First-principles data

Calculations on gaseous YCl3(AsH3)⁻ (doublet, anion of: (arsine)trichloroyttrium) with ωB97X-D3(BJ) yield a widest Cl–Y–Cl angle of 118 deg.